r2SCAN+rVV10 predicts that a polar tetragonal (P4mm) PbZr0.5Ti0.5O3(001) slab between the (001) faces of two short-circuited gold electrodes (16 cation planes thick, ending in (Zr,Ti)O2 below and PbO above, ordered alloy, fcc Au strained to fit the film, abrupt single-domain model, polarized away from the top interface) (remark: not checked against measurements; sensitive to the k-mesh) has an electric displacement field at the center of the film of 67.0 μC cm⁻².
r2SCAN+rVV10 predicts that a shorted capacitor of tetragonal (P42/nmc) Hf0.5Zr0.5O2 (100) between Ta-ended TaN(111) electrodes (8 cation planes thick, ordered alloy, clamped to the polar phase's lattice, pseudocubic indices, fourfold axis in the plane along the polar phase's long axis, rock-salt TaN strained to fit the film, abrupt single-domain model) (remark: not checked against measurements; some inner layers became distorted; an electrode reconstructed; rough, as the potential in the film isn't linear) has an electric displacement field at the center of the film of 4.0 μC cm⁻².
r2SCAN+rVV10 predicts that a ferroelectric o-phase (Pca21) Hf0.5Zr0.5O2 (111) layer between two grounded Ru (0001) contacts (6 cation planes thick, ordered alloy, hcp Ru strained to fit the film, abrupt single-domain model, polarization counted from cubic fluorite, with V in place of all the outermost cations and 1/2 O added for each outermost cation at its top interface, polarized toward the top interface) (remark: not checked against measurements; sensitive to spin; the film became distorted at an interface) has an electric displacement field at the center of the film of 43.9 μC cm⁻².